Computed values

gaseous InF3⁺, doublet, cation of: indium trifluoride | ωB97X-D3(BJ) | zero-point energy E_ZP: 0.132 eV